DFT results

r2SCAN meta-GGA run on hydrogen interstitial in low-density a-InGaZnO4 with a density of 5.24 g cm⁻³, q = -1, O–H group with O–Zn = 1.96, 2.16 Å, O–In = 2.22 Å, H···O = 1.97 Å to the next O (remark: a learned potential made the glass; this method's wavenumbers just missed their lab check) finished: harmonic O-H stretch wavenumber = 3411 cm-1, O-H bond length = 0.984 Å, Bader charge of H = 0.62 e